decomposition of Si2H6* to SiH3SiH2* + H* over silicon-terminated NbSi2(10-12) with preadsorbed chlorine (9.1 atoms/nm²), cell cross-section 1.53 nm^2 / r²SCAN+rVV10//rev-vdW-DF2 (remark: the same calculation in rev-vdW-DF2 missed its lab check on clean surfaces' barriers; the surface itself rearranges; the layer rearranges into a lower form than its reference; the layer rearranges into a higher form than its reference, and a lower one may exist; an adsorbed state may be short-lived; the layer has a lower arrangement that the search missed; counts from the reactant's rearranged layer; the top may be too high, as its layer is in a higher form than the reactant's; the search may have missed a lower arrangement of the layer; may include a further rebuilding of the surface; the barrier may be far too high, as the top wasn't joined to the reactant; getting through the layer probably has a higher barrier; no saddle, as the path falls straight to the products) / proposed-path peak energy vs. separately adsorbed products 0.93 eV